DFT results

PtBeGe (C2221); DFT-r2SCAN; calculated band gap 0.00 eV